We ran r²SCAN on PdAsS [P2$_{1}$3, No. 198] and found that its As–S nearest-neighbor distance is 2.26 angstrom and its Pd–As nearest-neighbor distance is 2.51 angstrom.
When CuHg2BS4 [I-4] is calculated with r²SCAN, the B–S nearest-neighbor distance is 1.94 angstrom, the Cu–S nearest-neighbor distance is 2.29 angstrom and the Hg–S nearest-neighbor distance is 2.55 angstrom.
When EuPtSi [P213] is calculated with r²SCAN, the Pt–Si nearest-neighbor distance is 2.33 angstrom and the Eu–Pt nearest-neighbor distance is 3.23 angstrom.
When PbPtF$_{6}$ [R$\bar{3}$m, No. 166] is calculated with r²SCAN, the Pt–F nearest-neighbor distance is 1.94 angstrom and the Pb–F nearest-neighbor distance is 2.72 angstrom.